compound  space group  functional  volume-specific absorption cross-section σ_abs/V of a small sphere in H₂O (400–700 nm) [μm²/μm³]  volume-specific absorption cross-section σ_abs/V of a small sphere in H₂O (700–1350 nm) [μm²/μm³]
tetragonal Nb3Ru5B2  P4/mbm  DFT (r2SCAN)  5.8  1.8
trigonal BaCaPd2Zn2  P-3m1  DFT (r2SCAN)  27  6.5
orthorhombic Pt5Zn2Al  Pbam  DFT (r2SCAN)  16  3.1
hexagonal BaSrNi4Ge2  P-6m2  DFT (r2SCAN)  27  7.1
tetragonal Ag15In4Al  P4/mmm  DFT (r2SCAN)  21  1.9
orthorhombic VAlB4  Immm  DFT (r2SCAN)  14  5.7
trigonal Hf6N  P-31c  DFT (r2SCAN)  13  4.6
tetragonal SrZrIr2Al  I-4m2  DFT (r2SCAN)  14  6.7
tetragonal Ba2Pt3ZnSi4  P-4m2  DFT (r2SCAN)  26  6.4
tetragonal V4WFe5  P4/mmm  DFT (r2SCAN)  11  5.1
monoclinic Zr5O2N  C2/c  DFT (r2SCAN)  16  5.3
monoclinic MgPt6B3  Cm  DFT (r2SCAN)  15  3.9